Simulation summary

We ran r2SCAN+rVV10 on interstitial H near the interface of amorphous Al2O3 on monolayer MoS2 (5.7 Å into the amorphous Al2O3 from interface 2, bonded to 1 O at charge +1, bonded to 2 Al at charge -1, Fermi level at the VBM of monolayer MoS2, against H2 molecules) (remark: one site in one model; its depth differs with its charge; not checked against measurements) and found that its ΔHf (q = +1) is -1.84 eV.
We ran RPBE//rev-vdW-DF2 on SiH3 on the (211) surface of iridium precovered with 12.8 fluorine atoms per nm² (periodic surface cell of 1.09 square nanometres) (remark: the same calculation in rev-vdW-DF2 missed its lab check on clean surfaces; the layer rearranges into a higher form than its reference, and a lower one may exist; a pose with a barely broken bond is lower; an adsorbed state may be short-lived) and found that its ΔE_form (ref. SiH4(g) and H2(g)) is -0.01 eV.
We ran rev-vdW-DF2 on c-CCHCHCHCHCH/Rh(100) (remark: this method missed its lab check) and found that its ΔE_form (ref. CH4(g) and H2(g)) is 4.88 eV.
When an interstitial O atom close to the interface between SiO2 and 4H-SiC(1-100) (1.8 Å into the 4H-SiC from interface 2, bonded to 1 C + 1 Si at charge +2, bonded to 3 Si at charge -2, Fermi level at the VBM of 4H-SiC, against O2 molecules) is calculated with HISS (remark: one site in one model; includes a wider rearrangement of the stack; not checked against measurements), the ΔHf (q = -1) is 3.99 eV.
When Ga on Si's site near the interface of amorphous SiO2 on amorphous InGaZnO4 (model 2) (1.6 Å into the amorphous SiO2 from interface 1, at a site bonded to 4 O, Fermi level at the VBM of amorphous InGaZnO4, against α-Ga and Si) is calculated with HISS (remark: one site in one model; a hybrid's energy for a metal is a doubtful reference; not checked against measurements), the ΔHf (q = -1) is 6.82 eV.
When atomic N adsorbed on Mo(110) precovered with 8.9 Cl per nm² (1.12 nm² cell) is calculated with optB88-vdW//rev-vdW-DF2 (remark: the same calculation in rev-vdW-DF2 missed its lab check on clean surfaces; the layer rearranges into a higher form than its reference, and a lower one may exist), the ΔE_form (ref. NH3(g) and H2(g)) is -0.17 eV and the E_ads − E_ads(clean surface), positive if weaker is 0.84 eV.
We ran r2SCAN+rVV10//rev-vdW-DF2 on CH* on Al/Cu-terminated η2-CuAl(001), Miller indices in the b < c < a setting (remark: the same calculation in rev-vdW-DF2 missed its lab check) and found that its ΔE_form (ref. CH4(g) and H2(g)) is 1.44 eV.
We ran rev-vdW-DF2 on atomic Al adsorbed on Al/Rh-terminated RhAl(110) precovered with 15.8 Al per nm² (periodic surface cell of 1.01 square nanometres) (remark: this method missed its lab check on clean surfaces; the surface itself rearranges) and found that its formation energy with respect to Al(s) is 0.55 eV and its E_ads − E_ads(clean surface), positive if weaker is 1.15 eV.
When near-interface H interstitial in Si3N4/Si(111) (0.3 Å into the Si from interface 1, bonded to 1 N at charge +1, bonded to 1 Si at charge -1, Fermi level at the VBM of Si, against H2 molecules) is calculated with HISS (remark: one site in one model; not checked against measurements), the ΔHf (q = 0) is 0.93 eV and the ΔHf (q = -1) is 2.59 eV.
When Si on Ga's site near the interface of SiO2 on the polar faces of GaN (3.3 Å into the GaN from interface 1, the Ga face, (0001), of GaN against SiO2, at a site bonded to 4 N, Fermi level at the VBM of GaN, against Si and α-Ga) is calculated with r²SCAN (remark: one site in one model; not checked against measurements), the ΔHf (q = +1) is -2.54 eV, the ΔHf (q = 0) is -0.30 eV and the ΔHf (q = -1) is 2.68 eV.
When Ge on Hf's site near the interface of monoclinic HfO2(001) on amorphous SiO2 (0.5 Å into the monoclinic HfO2 from interface 2, at a site bonded to 7 O, Fermi level at the VBM of monoclinic HfO2, against Ge and hcp Hf) is calculated with r²SCAN (remark: one site in one model; includes a wider rearrangement of the stack; not checked against measurements), the ΔHf (q = +1) is 6.20 eV.
We ran optB88-vdW//rev-vdW-DF2 on OOH on Ru(0001) + 1.9 chd/nm² precoverage (1.59 nm² cell, chd: 1,3-cyclohexadiene) (remark: the same calculation in rev-vdW-DF2 missed its lab check on clean surfaces; an adsorbed state may be short-lived) and found that its ΔE_form (ref. H2O(g) and H2(g)) is 2.64 eV.
We ran HISS on substitutional N on the O site near the interface of Al2O3 on GaN(0001) (1.1 Å into the amorphous Al2O3 from interface 1, the Ga face, (0001), of GaN against Al2O3, at a site bonded to 2 Al + 1 Ga, Fermi level at the VBM of GaN, against N2 molecules and O2 molecules) (remark: one site in one model; includes a wider rearrangement of the stack; not converged with the cell's size; not checked against measurements) and found that its ΔHf (q = +5) is 3.74 eV and its ΔHf (q = +3) is 3.12 eV.
We ran HISS on O_i point defect near the interface of a-Al2O3 on a-SiO2 (5.5 Å into the amorphous SiO2 from interface 1, bonded to 2 Si at charge +1, bonded to 2 Si at charge -2, Fermi level at the VBM of amorphous Al2O3, against O2 molecules) (remark: one site in one model; includes a wider rearrangement of the stack; the defect moves or rebonds away from this site; its depth differs with its charge; not checked against measurements) and found that its ΔHf (q = -1) is 4.04 eV.
We ran PBEsol on r2SCAN geometries on a neutral Ti vacancy in TiSi (Pnma) (rich limits set by the pure elements or spontaneous vacancies, ignoring other compounds) (remark: not checked against measurements) and found that its energy of formation at Ti-rich chemical potentials is 3.44 eV and its energy of formation at Si-rich chemical potentials is 1.74 eV.
When atomic Si adsorbed on Co/Si-terminated CoSi(100) precovered with 13.7 Si per nm² (periodic surface cell of 1.17 square nanometres) is calculated with RPBE//rev-vdW-DF2 (remark: the same calculation in rev-vdW-DF2 missed its lab check on clean surfaces; the surface itself rearranges), the ΔE_form (ref. SiH4(g) and H2(g)) is 0.22 eV and the E_ads − E_ads(clean surface), positive if weaker is 0.28 eV.
We ran HSE on interstitial O near the interface of amorphous Al2O3 on bixbyite In2O3(001) (5.0 Å into the amorphous Al2O3 from interface 1, bonded to 2 Al + 1 O at charge 0, bonded to 3 Al at charge -2, Fermi level at the VBM of bixbyite In2O3, against O2 molecules) (remark: one site in one model; its depth differs with its charge; not checked against measurements) and found that its ΔHf (q = -1) is 3.63 eV and its ΔHf (q = -2) is 5.29 eV.
When Ti(N(CH3)2)3Cp adsorbed on Si-terminated C54-TiSi2(111) precovered with 3.3 N(CH3)2 per nm² (periodic surface cell of 1.82 square nanometres) is calculated with rev-vdW-DF2 (remark: this method missed its lab check on clean surfaces), the ΔEf (reference: Ti(N(CH3)2)3Cp gas) is -0.69 eV.
When F_O in amorphous In-Ga-Zn-O (In:Ga:Zn = 1:1:2) (Fermi level at the conduction band edge, reference states ½F2 and ½O2, oxygen site with original nearest neighbors Ga (1.82 Å) and Zn (1.96, 1.97 Å)) is calculated with HSE (remark: a learned potential made the glass; not checked against measurements; one site in one model; includes a lasting rearrangement of the glass), the charged-state formation energy (q = -1) is 1.15 eV.
We ran optB88-vdW//rev-vdW-DF2 on SiHCl2 adsorbed on Si-terminated CoSi2(111) precovered with 0.7 iPr-dad per nm² (1.49 nm² cell, iPr-dad: 1,4-diisopropyl-1,4-diazabutadiene) (remark: the same calculation in rev-vdW-DF2 missed its lab check on clean surfaces) and found that its formation energy referenced to gas-phase HCl, SiH4 and H2 is -2.91 eV.
We ran HISS on F occupying the oxygen site in a-InGaZnO4 (relative to half a molecule each of F2 and O2, electron chemical potential at the CBM, O site with original nearest neighbours Ga at 1.84, 1.88 Å and Zn at 2.03 Å) (remark: a learned potential made the glass; not checked against measurements; one site in one model; includes a lasting rearrangement of the glass) and found that its charged-state formation energy (q = +1) is -0.33 eV.
We ran r²SCAN on O_i point defect near the interface of a-HfO2 on a-InGa3Zn2O8 (0.3 Å into the amorphous InGa3Zn2O8 from interface 1, bonded to 1 O + 2 Zn at charge +1, bonded to 2 Hf + 2 Zn at charge -2, Fermi level at the VBM of amorphous InGa3Zn2O8, against O2 molecules) (remark: one site in one model; includes a wider rearrangement of the stack; not checked against measurements) and found that its ΔHf (q = -1) is 1.94 eV and its ΔHf (q = -2) is 2.71 eV.
We ran RPBE//rev-vdW-DF2 on atomic H adsorbed on Ni/Si-terminated NiSi(111) precovered with 1.3 (EtCp) per nm² (periodic surface cell of 1.54 square nanometres) (remark: the same calculation in rev-vdW-DF2 missed its lab check on clean surfaces) and found that its formation energy relative to H2(g) is -0.58 eV.
When near-interface O interstitial in Al2O3/Ge(001) (0.5 Å into the Ge from interface 2, the lower (001) face of Ge against Al2O3, bonded to 3 Ge at charge 0, bonded to 1 Al + 2 Ge at charge -2, Fermi level at the VBM of Ge, against O2 molecules) is calculated with r²SCAN (remark: one site in one model; includes a wider rearrangement of the stack; the defect moves or rebonds away from this site; not converged with the cell's size; not checked against measurements), the ΔHf (q = -1) is -1.45 eV.
When CH3N on the Sc/Si-terminated ScSi(010) surface (c < a < b setting) is calculated with RPBE//rev-vdW-DF2 (remark: the same calculation in rev-vdW-DF2 missed its lab check), the formation energy referenced to gas-phase CH4, NH3 and H2 is 1.30 eV.
When an O vacancy near the interface of amorphous La2O3 on amorphous HfO2 (1.3 Å into the amorphous HfO2 from interface 1, at a site bonded to 3 Hf + 1 La, Fermi level at the VBM of amorphous La2O3, against O2 molecules) is calculated with HSE (remark: one site in one model; the defect moves or rebonds away from this site; a lower structure may be missing; not checked against measurements), the ΔHf (q = +2) is -1.37 eV.
When atomic H adsorbed on δ-Ni2Si(100) (indexed with b < a < c, Ni termination) pre-dosed to 11.5 Si per nm² (periodic surface cell of 1.05 square nanometres) is calculated with rev-vdW-DF2 (remark: this method missed its lab check on clean surfaces; the surface itself rearranges; the layer rearranges into a higher form than its reference, and a lower one may exist), the formation energy relative to H2(g) is -0.56 eV and the E_ads − E_ads(clean surface), positive if weaker is -0.29 eV.
When H adatom on H-precovered (11.2 per nm²), Al-terminated RuAl(100) (periodic surface cell of 1.61 square nanometres) is calculated with r2SCAN+rVV10//rev-vdW-DF2 (remark: the same calculation in rev-vdW-DF2 missed its lab check on clean surfaces), the formation energy relative to H2(g) is -0.15 eV.
We ran optB88-vdW//rev-vdW-DF2 on Pt(CH3)3Cp adsorbed on Si-terminated PtSi(011) (axes b < a < c) precovered with 3.8 N(CH3)2 per nm² (periodic surface cell of 1.58 square nanometres) (remark: the same calculation in rev-vdW-DF2 missed its lab check on clean surfaces) and found that its formation energy (against Pt(CH3)3Cp(g)) is -0.72 eV.
When interstitial H near the interface of monoclinic ZrO2(001) on amorphous SiO2 (1.5 Å into the amorphous SiO2 from interface 1, bonded to 1 O at charge +1, bonded to 1 Si at charge -1, Fermi level at the VBM of monoclinic ZrO2, against H2 molecules) is calculated with HSE (remark: one site in one model; the H stays a proton, with its electrons on the stack's own atoms; not checked against measurements), the ΔHf (q = 0) is 1.26 eV.
We ran RPBE//rev-vdW-DF2 on Ni(CH2CHCH2)Cp adsorbed on Al/Ni-terminated NiAl(110) precovered with 12.8 Al per nm² (0.94 nm² cell) (remark: the same calculation in rev-vdW-DF2 missed its lab check on clean surfaces) and found that its E_f relative to CpNi(allyl)(g) is -0.61 eV.
We ran HISS on an O vacancy near the interface of HfO2/SiO2 on the (001) surface of Si (0.1 Å into the amorphous HfO2 from interface 3, the second interface of SiO2 with HfO2, at a site bonded to 2 Hf + 1 Si, Fermi level at the VBM of Si, against O2 molecules) (remark: one site in one model; not checked against measurements) and found that its ΔHf (q = +1) is 6.75 eV and its ΔHf (q = 0) is 5.92 eV.